First-principles data

At the PBEsol level, CdZnSSe (P3m1, trigonal) (-2.4% uniaxial strain along [0001], other dimensions held) shows a lowest optical phonon frequency at Γ (imaginary shown as negative) of 38.43 cm-1.
According to revPBE, SiSn (F-43m, cubic) (-1% uniaxial strain along [111]) has an E(ε) − E(0) of 0.943 meV per atom and a uniaxial stress σ (positive in tension) of -1.060 GPa.
According to CHGNet 0.3.0+D3(BJ) (machine-learned potential), CdI2-type HfSe2 has a volume of 24 Å³ per atom.
According to PBEsol, the potassium lead telluride K4PbTe3 (I4/mcm, tetragonal) (on the lattice of Tl4PbTe3) has a mh* (harmonic average over directions) of 0.149 mₑ.
According to PET-MAD-S 1.6 (machine-learned potential), a sheet of Ti2Se3S has an enthalpy of formation of -1.3 eV/atom.
At the r²SCAN level, HfZrAs3Se (P4mm) (+3% biaxial strain in the (110) plane, other dimensions held) shows a mean density of states in a window of roughly ±0.2 eV centred on EF of 0.175 states/eV per atom.
According to PBE0@PBE, a sheet of Pt3TeS2Se3 (+2% biaxial strain in its plane) has an E_vac − E_VBM of 6.4 eV.
According to LAK, GaB2N2Sb (P3m1, trigonal) (remark: doubtful: it includes the strain energy of another functional's geometry) has an enthalpy of formation of 0.4 eV/atom.